First-principles data

| Compound | Case | Method | Remark | Lower bound on log₁₀(r_TiSi2(001)/r_SiO2) at 150 °C | Lower bound on log₁₀(r_TiSi2(001)/r_SiO2) at 250 °C | Lower bound on log₁₀(r_TiSi2(001)/r_SiO2) at 350 °C | Upper limit of the common logarithm of the ratio of the uptake rate on the (001) surface of TiSi2 to that on SiO2 at 150 °C | Upper limit of the common logarithm of the ratio of the uptake rate on the (001) surface of TiSi2 to that on SiO2 at 250 °C | Upper limit of the common logarithm of the ratio of the uptake rate on the (001) surface of TiSi2 to that on SiO2 at 350 °C |
|---|---|---|---|---|---|---|---|---|---|
| bare C54-TiSi2(001) substrate against an amorphous SiO2 substrate with 4.1 × 10¹⁴ OH/cm² | initial uptake of (1,3-cyclohexadiene)(p-cymene)ruthenium with no inhibitor, precursor pressure of 10 Pa | transition-state theory on r2SCAN+rVV10 (no better than guessing on published processes) | this method missed its lab check on sticking probabilities; first steps on ideal surfaces, not a film's selectivity; one patch of a glass that a learned potential made; the limits are for a further step that takes 1 s or no time; the slab has a lower form; this approach missed its lab check on selectivity; uptake on SiO2 may be too low; uptake on TiSi2(001) may be too high | 1.3 | 2.3 | 3.1 | 7.1 | 9.6 | 11.3 |